1. Ga2S2Te (space group I41md): SevenNet-0 (machine-learned potential) average volume per atom 27.1 Å³ per atom
2. Pb2SnSiSb4 (space group I-4): PET-MAD-S 1.6 (machine-learned potential) average volume per atom 28.0 Å³ per atom